Calculated properties

Co2GeNi2Si3 (Amm2, no. 38) was studied in LAK (remark: doubtful: it includes the strain energy of another functional's geometry), where its E_mix (ref. Ni4GeSi3 and Co4GeSi3, both Amm2) equals -22.13 meV atom⁻¹.
Co3GeNiSi3 (Amm2, no. 38) was studied in AM05 (remark: doubtful: it includes the strain energy of another functional's geometry), where its E_mix (ref. Ni4GeSi3 and Co4GeSi3, both Amm2) equals -13.57 meV atom⁻¹.
Within MACE-MPA-0 (machine-learned potential), CoGeNi3Si3 (Imm2, no. 44) (remark: doubtful: the cell and its end members may not have kept one structure) is found to have an E_mix (ref. Ni4GeSi3 and Co4GeSi3, both Amm2) of -11.74 meV atom⁻¹.